When a neutral Ga vacancy defect in rhombohedral copper gallium sulfide in R-3m (28-site supercell, all Δμ = 0 relative to the elemental phases) is calculated with MACE-MPA-0 (machine-learned potential), the formation enthalpy is 0.92 eV.
We ran PBEsol on the (11-20) surface of LiPd in P-6m2 (8.2 Å film) and found that its average nearest-neighbor distance is 2.580 Å, its height difference between the highest and lowest nuclei in the film is 7.545 Å and its shortest nearest-neighbor distance is 2.497 Å.
We ran PBE on a neutral Zn interstitial in MgZnSe2 in P3m1 (36-atom cell) and found that its calculated widest gap in the density of states around EF is 0.494 eV and its calculated energy gap between occupied and unoccupied states is 0.111 eV.
We ran r2SCAN on a neutral Si vacancy defect (site 3 of 3) in monoclinic C4Si3Ta in Cm (24-atom supercell) (remark: doubtful: a label or description may not fit the structure that was computed) and found that its density of states within about 0.4 eV of the Fermi energy is 0.246 states/eV per atom.
When the fluorite-type cobalt disilicide(111) surface (15.3 Å thick film) is calculated with PBE (remark: doubtful: it includes the strain energy of another functional's geometry), the specific surface energy is 1.45 J m⁻².
When monoclinic ordered MgCd0.5Zn0.5SO in Pm is calculated with WC, the average electron effective mass is 0.20 mₑ.
When orthorhombic CdMg5Se7Zn in Imm2 is calculated with LDA, the atomic volume is 20.1 Å³ per atom.
When rhombohedral LuRuS2 in R-3m is calculated with PBE, the atomic volume is 16.7 Å³ per atom.